Calculated properties

According to transition-state theory on HSE06-D3(BJ)//r²SCAN+rVV10, the reaction C4H12NOSi* + H* → C4H13NOSi at a full inhibitor layer of bis(dimethylamino)dimethylsilane (bound by SiMe2(NMe2)2 + H* → SiC4H12N* + C2H7N; 1.8 per nm²) on amorphous Al2O3 with 7.2 OH/nm² (slab cell with a surface area of 1.11 nm²) (remark: r2SCAN+rVV10 missed its lab check on layers' densities and losses; one patch of a glass that a learned potential made; the slab has a lower form) has an Arrhenius activation energy for the forward reaction (250 °C) of 0.37 eV, a decadic logarithm of the rate constant for the forward step in s⁻¹ at 250 °C of 9.4, a common logarithm of the rate coefficient for the reverse process (per second) at 250 °C of 12.7, an Arrhenius-form activation energy for release of the gaseous product from the surface at 250 °C of 1.36 eV and a log10 k in s⁻¹ for the product desorption step at 250 °C of 5.8.
According to r²SCAN, Na replacing Ga in beta-Ga2O3 (charge state -2, on the octahedral gallium site) has an on-site spring constant k_min of sodium in the most compliant direction of 5.9 eV/Å², an on-site force constant of Na along the intermediate principal axis of 9.3 eV/Å² and a Na self-force constant along the stiffest principal axis of 10.2 eV/Å².
According to rev-vdW-DF2, CH3F(ads) on Ir(111) has a change in zero-point energy upon adsorption of 0.02 eV, an adsorbate net charge from Bader charge analysis of -0.02 e, an adsorption-induced work function shift Δφ for a surface area of 1.03 nm² per adsorbate of -0.52 eV and a highest harmonic vibrational frequency of the adsorbate of 3044 cm^-1.
At the HSE06 ΔSCF on r²SCAN geometries level, an O atom (of a hydroxyl; neighbours Ga at 1.91 Å (which has 5 O), In at 2.27 Å (6 O), In at 2.57 Å (6 O); H at 0.982 Å; 0.98 Å from the defect) at interstitial H (charge +1; as a hydroxyl; nearest metals Ga at 2.4 Å, In at 2.5 Å, In at 2.7 Å, In at 2.9 Å and In at 3.0 Å) in amorphous-phase InGaZnO4 (remark: a learned potential made the glass; without the cell's charged background, about 0.2 eV higher per unit of positive charge) shows a ΔBE(O 1s) relative to the O mean in the defect-free film of 1.73 eV.
At the DLPNO-CCSD(T)/CBS//B3LYP-D4 plus ωB97M-V/SMD solvation level, the silicon nitride wet-etch step in which H2O cleaves the Si-N bond of the model cluster Si(NHSiH3)2F-NHSiH3 in aqueous solution (pure water, 3 explicit water molecules added, via the associative pathway) (remark: this method missed its lab check; the change with temperature is unreliable; ωB97M-V's Si-N barriers are far below those from measured etch rates) shows a log10 of the Eyring rate constant per bond (s⁻¹) in pure water at 80 °C of -0.6 and a log10 of the Eyring rate constant per bond (s⁻¹) in pure water at 160 °C of 0.0.
At the r²SCAN+rVV10 level, a shorted capacitor of tetragonal (P4mm) BaTiO3 (001) between RuO2-ended SrRuO3(001) electrodes (21 cation planes thick, ending in BaO, cubic perovskite SrRuO3 strained to fit the film, abrupt single-domain model, planes counted from the interface that the polarization points away from) (remark: not checked against measurements) shows a mean Bader charge per cation in cation plane 1 of 1.57 e, a mean Bader charge per cation in cation plane 2 of 2.29 e, a mean Bader charge per cation in cation plane 3 of 1.56 e, a mean Bader charge per cation in cation plane 4 of 2.30 e, a mean Bader charge per cation in cation plane 5 of 1.56 e and a mean Bader charge per cation in cation plane 6 of 2.30 e.
According to ωB97M-V with measured sublimation enthalpies and rev-vdW-DF2's formation energy of the solid, the reaction Ti(CH3CH(CH3)O)4(g) + 1/2 [AlI3]2(g) + 7/2 H2(g) → TiAl(s) + 4 CH3CH(CH3)OH(g) + 3 HI(g) (remark: this method missed its lab check) has a ΔH_rxn(298 K) of 6.06 eV.
According to rev-vdW-DF2, the reaction Rh(cyclo[CCH2CH2CHCHCH2CH2CH])(EtCp)* → Rh(EtCp)* + cyclo[CCH2CH2CHCHCH2CH2CH]* on Rh(211) (remark: the saddle is mainly another motion than the bond's breaking) has a d_TS(Rh-C), breaking bond of 3.40 Å, a magnitude of the imaginary frequency at the transition state in the rigid-slab approximation of 150 cm^-1, a transition-state net Bader charge of the adsorbate of -0.32 e and a zero-point energy correction to the forward activation energy of -0.14 eV.
According to HSE06, the polar Pca2₁ phase of Hf0.5Zr0.5O2 with 6.25 cat.% Ge and 6.25 cat.% Ti (mechanically free, single Hf14Zr14Ge2Ti2O64 SQS, monodomain, long axis as 1, polarization as 3, sign of P taken from the fluorite reference) (remark: not checked against measurements; the polar phase is strongly distorted; uncertain, as one strain is very soft) has a piezoelectric charge constant d31 of -32.7 pm/V, a piezoelectric charge constant d32 of 8.1 pm/V, a piezoelectric charge constant d15 of -28.6 pm/V and a piezoelectric charge constant d24 of 9.4 pm/V.
According to ωB97M-V//ωB97X-D3(BJ), the gas-phase dissociation SnCl4(PMe3)⁺ (in loosely held pieces) → SnCl4⁺ + PMe3 (remark: not checked against measurements) has a dissociation energy (T = 0 K) of 3.86 eV.
According to ωB97X-D3(BJ), gaseous Ni(vtms)(CO)2⁺ (doublet, cation of: dicarbonyl(vinyltrimethylsilane)nickel) has a net Hirshfeld charge on the Ni atom of 0.23 e, a Hirshfeld charge on the vinyltrimethylsilane ligand of 0.37 e, a net Hirshfeld charge of each carbonyl (CO) ligand of 0.19 e, an unpaired spin population on nickel from Hirshfeld analysis of 1.00, a Hirshfeld spin population on the vinyltrimethylsilane ligand of 0.02 and a Hirshfeld spin per CO of -0.01.
According to r²SCAN, the H–H complex (H_i–H_i) in anatase TiO2 (charge +2, C2h symmetry, atom: one of the defect's two H, with 1 O as neighbours) has a H...O separation to the closest acceptor toward which the O-H bond is directed of 2.14 Å, a D···A distance (O–H···O, nearest acceptor faced by the bond) of 2.61 Å and a donor–hydrogen–acceptor angle for O–H and the nearest acceptor it faces (O) of 108 deg.
According to ωB97M-V//r²SCAN+rVV10, the reaction O-H* + Ti(NMe2)4 → O-Ti(NMe2)3* + HNMe2 (Ti(NMe2)4 = tetrakis(dimethylamido)titanium) on amorphous SiO2 with 4.1 OH/nm² (slab cell with a surface area of 1.45 nm²) (remark: not checked against measurements; one patch of a glass that a learned potential made; the slab has a lower form) has an E(adsorbed products) − E(separated reactants) of -1.52 eV, a reaction energy between isolated reactants and isolated products of -1.43 eV and a byproduct desorption energy, E_des of 0.09 eV.
At the LAK level, MoGe2 (Pnma) (r2SCAN structure, axes b < a < c) shows a Sharvin conductance per unit area through the (001) plane of 0.0571 ×10¹⁵ S/m², a Sharvin conductance per unit area through the (100) plane of 0.0586 ×10¹⁵ S/m², a Sharvin conductance per unit area through the (010) plane of 0.0597 ×10¹⁵ S/m², a Sharvin conductance per unit area through the (110) plane of 0.0600 ×10¹⁵ S/m², a Sharvin conductance per unit area through the (101) plane of 0.0605 ×10¹⁵ S/m² and a Sharvin conductance per unit area through the (011) plane of 0.0603 ×10¹⁵ S/m².
According to r²SCAN ΔSCF on r²SCAN+rVV10 geometries, a surface O atom (bonded to H and Hf, and to Si of the adsorbate; donating an H bond to Cl; 0.1 Å above the adsorbate-free surface's top heavy atom) beside reacted SiCl4 (split into Cl3Si (on Hf and O) and Cl (on Hf)) on hydroxyl-covered monoclinic HfO2(-111) with OH densities of 2.3 nm⁻² (terminal) and 2.3 nm⁻² (bridging) (adsorbate coverage of 0.76 per nm²) (remark: its lab check passed, but had no case like this; other products may be lower) has an O 1s core-level binding energy (CLBE, from the surface's pre-adsorption vacuum level, aligned to one measured peak) of 537.84 eV, an O 1s core-level shift with respect to the substrate line of 2.63 eV, an initial-state term of ΔE_B(O 1s) relative to the substrate line of 1.51 eV and an O 1s core-level shift from the substrate line (final-state part only) of 1.12 eV.
At the HSE06 ΔSCF level, an O atom (bonded to 2 Si at 1.64 Å with an angle of 131°; 0.6 Å into the amorphous Si2N2O from the interface) in a stack of Si2N2O on Si(001) (remark: atoms' shifts narrowly missed their lab check; one small model of the interface) shows a core-level shift (CLS) of O 1s from its mean binding energy at interior sites of the amorphous Si2N2O of -0.30 eV.